DFT results

HSE06 ΔSCF on r²SCAN+rVV10 geometries gives a Bi atom (bonded to 3 N) of gaseous tris(dimethylamido)bismuth (Bi(NMe2)3) (isolated molecule) (remark: its lab check passed, but lacked some of these elements) a core-level Bi 4f7/2 binding-energy shift (relative to Bi bonded to 3 C in gaseous BiMe3) of 0.47 eV.